We ran r²SCAN's bands fitted to HSE06's (with spin-orbit coupling) on InS [Pbca, #61] (temperature: 600, bands: hse06, carriers: holes, doping: 19) and found that its energy gap E_g of the band structure used, at the HSE06+SOC level is 2.65 eV. When the LiMoN₂ (10-12) surface [P6₃/mmc, #194] is calculated with r²SCAN, the vacuum work function is 5.29 eV. When InSe [R3m, #160] is calculated with PBEsol, with HSE06's band energies, the abs(S) at n_e = 10¹⁸ cm⁻³ (same model) is 200 μV/K and the HSE06 electron DOS effective mass is 0.12 m₀. When the KNa₂As (210) surface [Fm-3m, #225] is calculated with r²SCAN+rVV10, the specific surface energy is 0.51 J/m². We ran linear response in r²SCAN on Mg6In2N [P4/mmm] and found that its λ_e-ph is 0.33. We ran r²SCAN on Na₅LiAl₂F₁₂ [R-3, #148] and found that its formation energy per atom is -3.40 eV per atom. When GeTa₅N₄ [P-6m2, #187] is calculated with r²SCAN, the volume is 11.9 Å³/atom. When the (010) surface of NbTe3 [Cmcm] is calculated with r²SCAN+rVV10, the specific surface energy is 0.25 J/m².